First-principles data

crystal & space group & method & result \\
\hline
Ba$_2$Zn$_3$Al$_2$ & C2/m & r²SCAN & average Ba Bader charge 1.05 e; average Zn Bader charge -0.72 e; average Al Bader charge 0.03 e \\
Fe$_2$Pd$_4$Pt$_3$ & C2/m & r²SCAN & stiffness coefficient c$_{46}$ 0.8 GPa \\
KNaPuBr$_6$ & P$\bar{3}$1c & r2SCAN+rVV10 & convex hull distance ΔE$_{hull}$ 20 meV atom⁻¹; cohesive energy of the solid 3.35 eV atom⁻¹; mass density 4.11 g/cc; ΔE$_f$ with SOC -1.737 eV atom⁻¹ \\
Zr$_6$CuAl & I4/mmm & r²SCAN & formation energy from the elements -0.11 eV atom⁻¹ \\
ZrNbAs & I4/mmm & r²SCAN & ε″ (interband, 3 eV) 16; ε″ (interband, 5 eV) 10 \\
Sr2ScTaO6 & C2/m & r2SCAN shifted to the HSE06 gap & static refractive index n(0) 2.00; electronic contribution to the dielectric constant 4.01; refractive index at 589 nm 2.04; Δn(λ → ∞) 0.015; double refraction for 589 nm light 0.016; Abbe number V$_d$ 36 \\
ErCr$_4$Al$_8$ & I4/mmm & r²SCAN & ρλ product along the least favorable axis 62.4 ×10⁻¹⁶ Ω m² \\
AgAuZn & Imm2 & r²SCAN & Ag-4d N(E$_F$) per eV per Ag atom 0.039; Au-5d N(E$_F$) per eV per Au atom 0.061; Zn-3d N(E$_F$) per eV per Zn atom 0.005 \\